First-principles data

r²SCAN run on Hf2Pd3Hg (space group P4mm) finished: N(EF) = 0.37 per eV per atom